DFT results

We ran vdW-DF2 on a (1 1 0)-oriented Pd5 Ta1 Zn4 surface [P4/mmm, No. 123] (8.0-Å-thick slab) and found that its D(E) averaged from about 0.2 eV below to about 0.2 eV above EF is 0.533 states/eV per atom. We ran HSE12s on Sb1 Sc2 Te1 [P6_3/mmc, No. 194] and found that its calculated bandgap energy is 0.0 eV.